First-principles data

MnFe5 (space group Amm2) by r2SCAN, with independent particles → k (film, λ = 193 nm) 1.52, refractive index n of the film at 193 nm 1.01